isolated Bi atom on a suspended pristine 1H-TaS$_{2}$ monolayer was studied in RPBE on rev-vdW-DF2 geometries (remark: not checked against measurements), where its activation energy for penetration of the sheet from the site where it lands equals 5.71 eV.
one Ru atom on free-standing monolayer 1T-TiS2 with one S vacancy in the upper face was studied in rev-vdW-DF2 on r2SCAN+rVV10 geometries (remark: not checked against measurements), where its crossing barrier from the upper face to the lower face, with the landed adatom as initial state equals 0.90 eV and its bottom-to-top penetration barrier (E$_{b}$) from the as-landed adsorbed state equals 1.42 eV.